We ran r2SCAN+rVV10 on a free-standing HfO2 slab (parent phase: polar orthorhombic Pca21, orientation: (011), cation layers: 8) (polar along c, peroxide formed by adding 3 O to each face of the 37 Å² cell) (remark: not checked against measurements; includes the effect of the field from its faces' net charge; rough, as the bare film leaves this phase) and found that its adsorption energy per O atom as peroxide, relative to the bare film and O2 (negative if favorable) is 0.653 eV. When gaseous Ru(C6H6) (name: (benzene)ruthenium) is calculated with ωB97M-V//ωB97X-D3(BJ), the spin multiplicity of the lowest electronic state is 3. We ran r2SCAN + transition-state theory with r2SCAN vibrations on interstitial Si in OsSi (Pm-3m) (remark: this method missed its lab check on diffusion in compounds; the barrier is too low for transition-state theory; uses lower magnetic states in which it wasn't relaxed) and found that its log₁₀ of the defect's own diffusivity (cm²/s, not multiplied by defect concentration) at 300 °C is -3.8. When an In atom (neighbours O at 2.00, 2.11, 2.17, 2.24 and 2.25 Å; nearest metal Ga at 3.09 Å; 2.81 Å from the defect) at interstitial H (charge +1; as a hydroxyl; nearest metals Zn at 2.4 Å, Ga at 2.5 Å, In at 2.8 Å, In at 2.9 Å and Zn at 2.9 Å) in amorphous form of InGaZnO4 is calculated with r2SCAN ΔSCF (remark: not checked against measurements; a learned potential made the glass; includes a lasting rearrangement of the glass; without the cell's charged background, about 0.2 eV higher per unit of positive charge), the core-electron binding energy shift ΔCEBE of In 3d from the In mean in the defect-free film is 0.22 eV. We ran PBE0-D3(BJ)//ωB97X-D3(BJ) on the electron-impact fragmentation of ScFCl2 gas into the cation ScCl2⁺ and the atomic anion F⁻ (remark: not checked against measurements) and found that its thermochemical reaction threshold ΔE(0 K) is 10.48 eV. We ran ωB97X-D3(BJ) on the TS of the ligand exchange WO2Cl2(g) + Zn(C2H5)2(g) → WO2(C2H5)Cl(g) + Zn(C2H5)Cl(g) (reaction path with spin multiplicity 1) and found that its interatomic distance R(W-Cl) of the cleaving bond is 2.28 Å, its Mayer bond order of the scissile tungsten–chlorine bond is 1.05, its interatomic distance R(Zn-C) of the cleaving bond is 1.98 Å, its Mayer bond order of the scissile zinc–carbon bond is 0.87, its r_W–C (forming bond) is 3.09 Å and its Mayer bond order between the bond-forming W and C atoms is 0.14. When an inhibitor layer of HCOOH (bound by HCOOH → CHO2* + ½ H2) on bare copper(111) (A = 1.48 nm², θ = 0.7 molecules nm⁻²) is calculated with r2SCAN+rVV10, the work function is 4.82 eV. We ran DFT-r2SCAN on interstitial Cl diffusion in nickel monoaluminide (No. 221) (at the top of the highest barrier on the 3D diffusion pathway, 2 Ni and 3 Al neighboring Cl) (remark: rough, from a coarse k-mesh) and found that its defect relaxation volume is 25.9 Å3. We ran HSE06 at r2SCAN's lattice on the C–Cu complex (C_O–Cu_i) in alpha-aluminum(III) oxide (charge -1, C1 symmetry, local vibrational mode: the highest of 2) (remark: its lab check passed, but had no case like this) and found that its harmonic vibrational frequency is 1029 1/cm. We ran DFT-r2SCAN on oxygen vacancy in 1:4:1 amorphous In-Ga-Zn oxide (In:Ga:Zn cation ratio) (structure 4, 174 atoms per cell, EF = EC, μ = ½E(O2)) (remark: a learned potential made the glass; not checked against measurements) and found that its formation energy of the most stable site plus percolation barrier for migration, charge +2 is 3.68 eV. We ran TASK on interstitial hydrogen near the Si4O5N2/Si(001) heterointerface (depth 0.4 Å in Si (interface 2), bonded to 1 Si in charge state +1 and to 1 Si in charge state -1) (remark: one site in one model; the same calculation in HSE06 missed its lab check) and found that its energy of the +1/0 charge transition level above the valence-band maximum of silicon is 0.28 eV and its energy of the 0/-1 charge transition level above the valence-band maximum of silicon is 0.91 eV. When the oxidative reaction of CH3C(O)OOH with the Ge–Ge linkage of GeF3–GeH3 (a molecular model of germanium) in aqueous medium (3 additional explicit water molecules, 1 M etchant, stepwise oxidation, alternative to the lowest pathway found) is calculated with ωB97M-V/C-PCM//B3LYP-D4 (remark: this method missed its lab check; ωB97M-V's barriers for Ge and SiGe are far above those from measured etch rates), the Gibbs energy of activation at 25 °C taken as the largest increase from the reactants or any preceding minimum is 81.6 kJ mol⁻¹.